First-principles data

When NaSbF₄ (space group P2₁/c, No. 14) is calculated with r2SCAN + SOC, the valence spin splitting is 0.00 meV, the valence spin splitting coefficient α is 0.00 eV Å, the conduction spin splitting is 0.00 meV and the conduction spin splitting coefficient α is 0.00 eV Å.